Calculated properties

Al2B2P3As in P3m1 | HSE | volume: 16.3 Å³ per atom
tetragonal LaFeSi in P4/nmm, No. 129 | GGA-PBEsol | volume: 19.2 Å³ per atom
tetragonal CrPd5P in P4/mmm, No. 123 | GGA-PBEsol | net moment: 0.49 μB per atom
tetragonal MnPt3Ni4 in P4/mmm, No. 123, +0.5% biaxial strain parallel to (001) | GGA-PBEsol (remark: not the ground state) | energy relative to the unstrained cell: 0.363 meV/atom | mean in-plane stress, positive in tension: 1.003 GPa
orthorhombic Cs2PdS2 in Cmc2_1, No. 36, (100) in-plane biaxial strain of -3.6%, no out-of-plane cell relaxation | r²SCAN (remark: doubtful: two programs disagree under PBEsol) | energy relative to the unstrained cell: 20.88 meV/atom
SnSi7 in P-4m2 | GFN1-xTB (tight binding) (remark: doubtful: the gap is so narrow that the bands may be crossed or inverted) | calculated band gap: 0.13 eV
tetragonal YMn2Al2 in I4/mmm, No. 139 | GGA-PBEsol (remark: not the ground state) | volume: 17.3 Å³ per atom
tetragonal MgPd6Ga in P4/mmm, No. 123 | AM05 | density of states within about 0.2 eV of the Fermi level: 0.966 states/eV per atom
Zr4S5Se2Te in P3m1, at 8 GPa | rVV10 | calculated band gap: 0.00 eV
rhombohedral AgCu2Bi4 in R-3m, No. 166 | r2SCAN+SOC (remark: doubtful: it relaxed to a cell whose proportions differ from the given one's by over 8%) | volume: 25.0 Å³ per atom
rhombohedral NiGaSi2O6 in R3, No. 146, ordered R3 structure with 23% unlike-atom pairs | r²SCAN (remark: doubtful: a label or description may not fit the structure that was computed) | energy relative to the R3 order with 100% unlike pairs: -72.21 meV/atom
orthorhombic In3AlSb4 in Amm2, No. 38 | r²SCAN | volume: 33.7 Å³ per atom